Calculated properties

Hf<sub>4</sub>SSe<sub>6</sub>Te (space group Cm), neutral Te antisite on the Se site (site 4 of 6), calculated in a cell of 36 atoms by rVV10 (remark: doubtful: the average over energy may be far from the value at the Fermi level itself, and can even change the other way) => density of electronic states g(E) within roughly 0.4 eV on either side of the Fermi level 0.133 states/eV per atom
Cu<sub>2</sub>C<sub>3</sub>S<sub>3</sub> (space group P-1) by r2SCAN+rVV10 (remark: doubtful: the average over energy may be far from the value at the Fermi level itself, and can even change the other way) => density of electronic states g(E) within roughly 0.4 eV on either side of the Fermi level 0.200 states/eV per atom
Hf<sub>2</sub>NbS<sub>3</sub>Te<sub>3</sub> (space group P3m1) by OFR2 => density of electronic states g(E) within roughly 0.4 eV on either side of the Fermi level 0.420 states/eV per atom
RhCu (space group I41/amd) by rev-vdW-DF2 => density of electronic states g(E) within roughly 0.4 eV on either side of the Fermi level 1.175 states/eV per atom
IrO2 (space group P42/mnm) by WC+SOC => density of electronic states g(E) within roughly 0.4 eV on either side of the Fermi level 0.447 states/eV per atom
Ca4Y3ScTe8 (space group R-3m), neutral Y interstitial, 32-atom cell by PBEsol => density of electronic states g(E) within roughly 0.4 eV on either side of the Fermi level 0.538 states/eV per atom
Ag2Al (space group Cm), neutral Al-on-Ag antisite (site 4 of 4), 36-atom cell by HISS => density of electronic states g(E) within roughly 0.4 eV on either side of the Fermi level 0.227 states/eV per atom
Hf<sub>3</sub>S<sub>4</sub>Te<sub>2</sub> (space group P3m1), neutral Hf-site vacancy (site 1 of 3), calculated in a cell of 36 atoms by rVV10 (remark: doubtful: the cell, or its vacuum, may be too small for this result) => density of electronic states g(E) within roughly 0.4 eV on either side of the Fermi level 0.221 states/eV per atom
NbNiCuAl (space group I-4m2) by PBEsol => density of electronic states g(E) within roughly 0.4 eV on either side of the Fermi level 0.581 states/eV per atom, shear modulus (VRH average) 54.87 GPa, E<sub>Hill</sub> 149.7 GPa, Poisson's ratio from the Hill-averaged bulk and shear moduli 0.364, aggregate compressional wave velocity V<sub>P</sub> 5.849 km s⁻¹, transverse wave speed c<sub>T</sub> in a polycrystalline solid 2.701 km s⁻¹
TiMnCoSn (space group F-43m), neutral Mn antisite on the Ti site, calculated in a cell of 32 atoms by PBEsol => density of electronic states g(E) within roughly 0.4 eV on either side of the Fermi level 0.654 states/eV per atom, spin polarization around the Fermi energy 13.84 %, total spin moment per cell 3.042 μB, highest spin moment of any atom 2.891 μB
Co<sub>2</sub>Ni<sub>3</sub>Al<sub>2</sub> (space group C2/m), neutral Ni-site vacancy (next to 4 Al, 5 Co and 3 Ni), calculated in a cell of 28 atoms by PBEsol => density of electronic states g(E) within roughly 0.4 eV on either side of the Fermi level 0.899 states/eV per atom, spin polarization around the Fermi energy -36.92 %, total spin moment per cell 12.27 μB, highest spin moment of any atom 1.367 μB
AuSnSb (space group F-43m), neutral Sn antisite on the Au site, calculated in a cell of 24 atoms by HSE12s => density of electronic states g(E) within roughly 0.4 eV on either side of the Fermi level 0.303 states/eV per atom
WPt2 (space group Immm), Mg substituting for W, 1 in 9 by r²SCAN => density of electronic states g(E) within roughly 0.4 eV on either side of the Fermi level 0.493 states/eV per atom
La<sub>2</sub>Ni<sub>2</sub>Zn (space group C2/m) by PBEsol => density of electronic states g(E) within roughly 0.4 eV on either side of the Fermi level 0.800 states/eV per atom, shear modulus (VRH average) 22.78 GPa, E<sub>Hill</sub> 62.45 GPa, Poisson's ratio from the Hill-averaged bulk and shear moduli 0.371, aggregate compressional wave velocity V<sub>P</sub> 3.766 km s⁻¹, transverse wave speed c<sub>T</sub> in a polycrystalline solid 1.706 km s⁻¹
Hf2Sb (space group I4/mmm), Cd substituting for Sb, 1 in 16 by HSE12s => density of electronic states g(E) within roughly 0.4 eV on either side of the Fermi level 0.581 states/eV per atom
Ta<sub>2</sub>Se (space group P4/nmm), Ta-site Ge (13-fold site), doped with 6.25% germanium by HSE06+D3(BJ) => density of electronic states g(E) within roughly 0.4 eV on either side of the Fermi level 0.344 states/eV per atom
Si<sub>4</sub>C (space group Imm2), Si-site Ga (site 2 of 5), on 1 of 40 sublattice sites by r2SCAN+SOC => density of electronic states g(E) within roughly 0.4 eV on either side of the Fermi level 0.080 states/eV per atom
Ti<sub>4</sub>SnC<sub>2</sub>Se (space group P-6m2), neutral Se antisite on the Ti site (site 1 of 2), calculated in a cell of 32 atoms by HSE06 => density of electronic states g(E) within roughly 0.4 eV on either side of the Fermi level 0.368 states/eV per atom
Zr<sub>4</sub>GaAl (space group P4/mcc) by LDA => density of electronic states g(E) within roughly 0.4 eV on either side of the Fermi level 1.196 states/eV per atom
HfTaS2Se2 (space group Cm), Bi substituting for Se (next to 3 Ta), 1 in 12 by rVV10 => density of electronic states g(E) within roughly 0.4 eV on either side of the Fermi level 0.378 states/eV per atom
Pt<sub>5</sub>Ni<sub>2</sub>Si (space group Pbam) by r²SCAN => density of electronic states g(E) within roughly 0.4 eV on either side of the Fermi level 0.711 states/eV per atom, spin polarization around the Fermi energy -44.78 %, highest spin moment of any atom 0.989 μB
CaCu<sub>6</sub>O<sub>8</sub> (space group Fm-3m), neutral Cu-site vacancy, calculated in a cell of 30 atoms by r2SCAN+D4 => density of electronic states g(E) within roughly 0.4 eV on either side of the Fermi level 0.407 states/eV per atom
TiIrCoAl (space group P4mm), neutral Ir-site vacancy, calculated in a cell of 32 atoms by r²SCAN => density of electronic states g(E) within roughly 0.4 eV on either side of the Fermi level 0.544 states/eV per atom
Ta2Si (space group I4/mcm), Pb substituting for Ta, 1 in 16 by r²SCAN => density of electronic states g(E) within roughly 0.4 eV on either side of the Fermi level 0.533 states/eV per atom